First-principles data

An atomically thin sheet of ZrSeTe (-1% biaxial strain in its plane) was studied in DFT-PBE, where its electronic density of states near the Fermi level (within about 0.2 eV) equals 0.257 states/eV per atom, its strain energy equals 2.373 meV/atom and its average in-plane stress (tensile positive) equals -0.645 N/m.

SnHgZnTe3 (Cm) was studied in DFT-PBEsol, where its hole effective mass (harmonic mean over directions) equals 0.467 m_e.

Within PBE+D3(BJ), rhombohedral Na5Cl4Br (R-3m) (+2.4% biaxial strain in the (11-20) plane, other dimensions held) is found to have a calculated E_g of 4.1 eV.

FeSi-type RuSi (P213) (+3% uniaxial strain along [111]) was studied in PET-OMat-S (machine-learned potential) (remark: without LO-TO splitting), where its maximum zone-center phonon frequency (no LO-TO splitting) equals 432 cm-1.

NiRuAl5 (R3m) was studied in PET-OMat-S (machine-learned potential), where its volume equals 15 Å³/atom.

Within DFT-PBEsol, cobalt blue (CoAl2O4) (+1.2% biaxial strain in the (001) plane) is found to have a volume of 10 Å³/atom.

Within DFT-PBEsol, cubic intermetallic TaAlCo4 (F-43m) is found to have a volume of 12 Å³/atom.

Sr2InTaO6 (P4/mmm) was studied in MACE-MPA-0 (machine-learned potential), where its single-crystal elastic constant C44 equals 54.00 GPa, its ν_H equals 0.285, its longitudinal wave speed c_L in a polycrystal equals 6.089 km s⁻¹, its polycrystalline transverse sound velocity equals 3.339 km s⁻¹ and its Debye temperature Θ_D from the average sound velocity equals 457.6 K.

Within vdW-DF, rhombohedral Fe2OS (R-3m) (remark: not the ground state) is found to have an electronic density of states near the Fermi level (within about 0.2 eV) of 0.850 states/eV per atom, an avg. Fermi velocity v_F of 1.748 10⁵ m/s, a spin polarization near the Fermi level of -44.61 % and a largest on-site spin moment of 3.442 μB.

monoclinic Sn2GeSiO8 (Pm) (-1.5% biaxial strain in the (001) plane) was studied in HSE06@PBE, where its calculated E_g (direct) equals 3.533 eV.

Within DFT-r2SCAN, monoclinic ZnCdSSe (Pm) (+2% uniaxial strain along [010], other dimensions held) is found to have an effective mass of electrons of 0.14 m_e.

trigonal Ge4SnC3 (P3m1) was studied in DFT-r2SCAN (remark: doubtful: it includes the strain energy of another functional's geometry), where its formation energy equals 0.7 eV/atom.

MnP-type PdSi (+0.75% biaxial strain in the (001) plane) was studied in PET-OMAD-S (machine-learned potential), where its strain energy equals 1.046 meV/atom and its direction-averaged in-plane stress σ_ip (positive for tension) equals 1.436 GPa.

trigonal Hg2SSe (P3m1) (-2% biaxial strain in the (0001) plane) was studied in Stillinger-Weber (force field) (remark: without LO-TO splitting), where its maximum zone-center phonon frequency (no LO-TO splitting) equals 344 cm-1.

Within PBE+D3(BJ), trigonal MgCdPI (P3m1) (+1% biaxial strain in the (0001) plane, other dimensions held) (remark: without LO-TO splitting) is found to have a maximum zone-center phonon frequency (no LO-TO splitting) of 397 cm-1.

rhombohedral indium gallium aluminum arsenide In2GaAl2As5 (R3m) (-1% biaxial strain in the (11-20) plane) was studied in DFT-PBEsol, where its strain perpendicular to the (11-20) plane equals 0.699 %.